Computed values

compound  system  method  remark  result
polar orthorhombic (Pca21) ZrO2 with Ti on 6.25% of the cation sites  (001) film at -3% biaxial strain, one quasi-random Zr30Ti2O64 cell, single domain, axis 1 the long one and 3 along the polarization as counted from fluorite  r2SCAN meta-GGA  not checked against measurements; functionals disagree widely  piezoelectric strain coefficient d$_{33}$,f of a clamped thin film, normal to the film plane -0.86 pm/V
ZrO$_2$ (polar orthorhombic Pca2₁) doped with Sr on 6.25% of the cation sublattice and charge-balanced by vacancies on 3.12% of O sites  (111) layer strained biaxially by -2%, random alloy modelled by a single Zr$_{30}$Sr$_2$O$_{62}$ SQS, no domain walls, long axis as 1 and polarization direction as 3, fluorite taken as the nonpolar reference  r²SCAN+rVV10  not checked against measurements; functionals disagree widely  piezoelectric strain coefficient d$_{33}$,f of a clamped thin film, normal to the film plane -7.02 pm/V
Hf$_{0.5}$Zr$_{0.5}$O$_2$ (polar orthorhombic Pca2₁) doped with Sc on 6.25% of the cation sublattice and charge-balanced by vacancies on 1.56% of O sites  (111) layer strained biaxially by -1%, random alloy modelled by a single Hf$_{15}$Zr$_{15}$Sc$_2$O$_{63}$ SQS, no domain walls, long axis as 1 and polarization direction as 3, fluorite taken as the nonpolar reference  r2SCAN meta-GGA  not checked against measurements  piezoelectric strain coefficient d$_{33}$,f of a clamped thin film, normal to the film plane -2.19 pm/V
Mg-Ti co-doped wurtzite AlN with 16.7% Mg and 16.7% Ti on the cation sites  film orientation (0001), +3% biaxial strain, single quasi-random Al$_{32}$Mg$_8$Ti$_8$N$_{48}$ supercell, mono-domain  DFT-LDA  the same calculation in r2SCAN+rVV10 missed its lab check; functionals disagree widely  piezoelectric strain coefficient d$_{33}$,f of a clamped thin film, normal to the film plane 30.73 pm/V
polar orthorhombic (Pca21) HfO2 with In on 6.25% of the cation sites and compensating vacancies on 1.56% of the O sites  (001) film at 0% biaxial strain, one quasi-random Hf30In2O63 cell, single domain, axis 1 the long one and 3 along the polarization as counted from fluorite  DFT-LDA  not checked against measurements  piezoelectric strain coefficient d$_{33}$,f of a clamped thin film, normal to the film plane -3.13 pm/V
Hf$_{0.5}$Zr$_{0.5}$O$_2$ (polar orthorhombic Pca2₁) doped with Mg on 3.12% of the cation sublattice and charge-balanced by vacancies on 1.56% of O sites  (001) layer strained biaxially by 0%, random alloy modelled by a single Zr$_{16}$Hf$_{15}$MgO$_{63}$ SQS, no domain walls, long axis as 1 and polarization direction as 3, fluorite taken as the nonpolar reference  r²SCAN+rVV10  not checked against measurements  piezoelectric strain coefficient d$_{33}$,f of a clamped thin film, normal to the film plane -3.43 pm/V
HfO$_2$ (polar orthorhombic Pca2₁) doped with Be on 3.12% of the cation sublattice and charge-balanced by vacancies on 1.56% of O sites  (111) layer strained biaxially by 0%, random alloy modelled by a single Hf$_{31}$BeO$_{63}$ SQS, no domain walls, long axis as 1 and polarization direction as 3, fluorite taken as the nonpolar reference  r²SCAN+rVV10  not checked against measurements  piezoelectric strain coefficient d$_{33}$,f of a clamped thin film, normal to the film plane -1.65 pm/V
Pca2₁ Hf$_{0.5}$Zr$_{0.5}$O$_2$ with 6.25% Ce on the cation sites  (111) layer strained biaxially by +2%, random alloy modelled by a single Hf$_{15}$Zr$_{15}$Ce$_2$O$_{64}$ SQS, no domain walls, long axis as 1 and polarization direction as 3, fluorite taken as the nonpolar reference  DFT-LDA  not checked against measurements  piezoelectric strain coefficient d$_{33}$,f of a clamped thin film, normal to the film plane -0.97 pm/V
polar orthorhombic (Pca21) ZrO2 with Ti on 18.8% of the cation sites  stress-free, one quasi-random Zr26Ti6O64 cell, single domain, axis 1 the long one and 3 along the polarization as counted from fluorite  r²SCAN+rVV10  not checked against measurements; functionals disagree widely  piezoelectric strain coefficient d33,f of a laterally clamped film, along c -11.59 pm/V
wurtzite AlN with Mg on 16.7% of the cation sites and Hf on 16.7% of the cation sites  (0001) film at -2% biaxial strain, one quasi-random Al32Mg8Hf8N48 cell, single domain  r2SCAN meta-GGA  the same calculation in r2SCAN+rVV10 missed its lab check  piezoelectric strain coefficient d$_{33}$,f of a clamped thin film, normal to the film plane 5.90 pm/V
Hf$_{0.5}$Zr$_{0.5}$O$_2$ (polar orthorhombic Pca2₁) doped with Sc on 12.5% of the cation sublattice and charge-balanced by vacancies on 3.12% of O sites  (001) layer strained biaxially by 0%, random alloy modelled by a single Hf$_{14}$Zr$_{14}$Sc$_4$O$_{62}$ SQS, no domain walls, long axis as 1 and polarization direction as 3, fluorite taken as the nonpolar reference  DFT (PBEsol)  not checked against measurements; functionals disagree widely  piezoelectric strain coefficient d$_{33}$,f of a clamped thin film, normal to the film plane -1.47 pm/V
w-AlN:Cr with Cr at 16.7% of cation sites  0 GPa, Al$_{40}$Cr$_8$N$_{48}$ quasirandom supercell, single configuration, one polar domain  r²SCAN+rVV10  this method missed its lab check; the gap is narrow, which makes responses unsure  piezoelectric strain coefficient d33,f of a laterally clamped film, along c 5.76 pm/V